Crystal & Space group & System & Theory & Remark & Result \\
\hline
LiIn(110) surface & No. 221 & 9.4 Å thin film & r²SCAN+D4 & doubtful & density of states within about 0.2 eV of the Fermi energy 0.256 states/eV per atom \\
NiTiCl6 & No. 146 & freestanding sheet, 2L & PBE+D3(BJ) & - & largest atomic spin magnetic moment 1.419 μ_B \\
CoCu3(110) surface & No. 123 & 3.5 Å thin film & PBEsol & - & surface energy 1.96 J/m2 \\
LaY3O6(11-20) surface & No. 156 & 7.4 Å thin film & PBEsol & - & surface energy 1.27 J/m2 \\
InGaPAs & No. 8 & - & r²SCAN+D3(BJ) & doubtful: it includes the strain energy of another functional's geometry & formation energy -0.37 eV atom⁻¹ \\
delafossite PdCoO2 & No. 166 & neutral palladium monovacancy (V_Pd), 28-atom supercell & PBE & doubtful & density of states within about 0.4 eV of the Fermi energy 0.465 states/eV per atom \\
Cd3HgZnTe5(010) surface & No. 8 & 6.8 Å thin film & PBEsol & - & nearest-neighbor distance averaged over all atoms 2.704 angstrom; geometric slab thickness excluding atomic radii 4.989 angstrom; shortest interatomic distance 2.573 angstrom \\
Si4GeC3 & P1 & - & SevenNet-l3i5 (machine-learned potential) & - & V/N 13.8 A^3/atom \\
ordered Sn0.25Ge0.625Si0.125 & No. 160 & bismuth-on-tin substitution (Bi_Sn) (next to 4 Ge), dopant: Bi, 12.5% & r²SCAN+SOC & - & density of states within about 0.4 eV of the Fermi energy 0.117 states/eV per atom \\
NbS & P-6m2 & Ta substituting for Nb, 25% Ta & r²SCAN & - & cell parameter a 3.292 angstrom; lattice parameter c 3.312 angstrom; avg. dopant–NN distance (6 neighbors) 2.517 angstrom; ΔV_atom/V_atom -0.337 % \\
alpha-SrSi2(001) surface & - & 4.9 Å thin film & PBEsol & - & work function Φ 3.39 eV \\
Tl3SbS4 & I-43m & - & WC & - & hole effective mass (harmonic mean over directions) 0.707 m₀ \\
Fe3NiAsP & No. 31 & - & PBEsol & - & formation energy -0.38 eV atom⁻¹ \\
ordered In0.25Al0.75N & No. 6 & - & HSE06 & - & calculated max. energy gap near EF 3.212 eV; calculated energy gap between occupied and unoccupied states 3.212 eV \\
Hf2ZrN2 & R-3m & Ti substituting for Zr, 25% Ti & WC & - & density of states within about 0.4 eV of the Fermi energy 0.451 states/eV per atom \\
PtAuSn8 & C222 & - & PBEsol & - & cell parameter a 6.491 angstrom; unit cell dimension b 11.58 angstrom; lattice parameter c 6.432 angstrom; volumetric mass density 9.216 g cm⁻³; nearest-neighbor distance averaged over all atoms 2.800 angstrom; average distance between Sn and its 4 nearest neighbours 2.929 angstrom \\
InAlB2P4 & No. 160 & neutral indium monovacancy (V_In), 32-atom supercell & LDA & - & density of states within about 0.4 eV of the Fermi energy 0.150 states/eV per atom \\
CoAg(11-20) surface & No. 187 & 4.1 Å thin film & PBE & - & work function Φ 4.37 eV \\
SrPt2 & Fd-3m & neutral Pt vacancy, 24-atom cell, Pt-rich & PBE & - & formation enthalpy 2.00 eV \\
CuAl2-type Zr2Fe(101) surface & - & 8.3 Å thin film & r²SCAN & - & nearest-neighbor distance averaged over all atoms 2.526 angstrom; geometric slab thickness excluding atomic radii 6.870 angstrom; shortest interatomic distance 2.466 angstrom \\
K3P & No. 194 & neutral phosphorus monovacancy (V_P), 24-atom supercell, K-rich conditions & PET-OMat-S (machine-learned potential) & - & formation enthalpy 0.98 eV \\
EuY2Se4 & I-42d & Cd substituting for Y, 1 in 8 & PBE & - & cell parameter a 8.880 angstrom; lattice parameter c 8.783 angstrom; avg. dopant–NN distance (8 neighbors) 3.114 angstrom; ΔV_atom/V_atom 0.643 % \\
LiAlO2 & P41212 & (001) surface, 6.3 Å film & PBEsol & - & surface energy 1.65 J/m2 \\
TiNbGeSi3(100) surface & No. 5 & 6.3 Å thin film & PBE & - & density of states within about 0.2 eV of the Fermi energy 0.587 states/eV per atom \\
TlInBi2(100) surface & No. 51 & 7.2 Å thin film & revPBE & - & work function Φ 3.74 eV \\
η2-AlCu & No. 12 & neutral aluminum monovacancy (V_Al) (next to 3 Al and 8 Cu), 30-atom supercell, Cu-rich conditions & LDA & doubtful: it includes the strain energy of another functional's geometry & formation enthalpy 1.82 eV \\
3C-SiC & - & phosphorus-on-carbon substitution (P_C), 1 of 27 replaced & PBEsol & doubtful & total spin moment per cell 0.191 μ_B; largest atomic spin magnetic moment 0.001 μ_B \\
willemite-II Si3N4 & No. 220 & neutral silicon monovacancy (V_Si), 28-atom supercell, Si-rich conditions & r²SCAN & doubtful: it includes the strain energy of another functional's geometry & formation enthalpy 10.45 eV \\
antifluorite K2S(111) surface & - & 16.6 Å thin film & PBEsol & doubtful: it includes the strain energy of another functional's geometry & surface energy 0.17 J/m2 \\
Mg2Zn2Br7Cl & - & freestanding sheet & PBEsol+D3(BJ) & doubtful: it includes the strain energy of another functional's geometry & mixing energy relative to isostructural MgZnBr4 and MgZnCl4 sheets 4.663 meV per atom \\
α-V2O5 & No. 59 & freestanding sheet, 2L & PBE+D3(BJ) & - & cleaving energy 0.43 J/m2 \\
ordered RuGe0.75Si0.25 & No. 146 & aluminum-on-silicon substitution (Al_Si), 1 of 4 replaced & PBEsol & - & substitution energy E_sub 0.16 eV \\